Simulation summary

Cs2AuPS4 (space group Pbcm, no. 57) by r²SCAN+rVV10 → hydrostatic pressure coefficient of the energy gap -51.5 meV/GPa, calculated dE_g/d ln V 0.92 eV, calculated direct band gap deformation potential ∂E_g,dir/∂ln V 0.92 eV, bulk modulus (K) 17.9 GPa
FrPH4 (space group Cmcm, no. 63) by r2SCAN → closest H–H contact distance 0.75 Å, shortest P–H bond length 1.43 Å, shortest Fr–H bond length 3.19 Å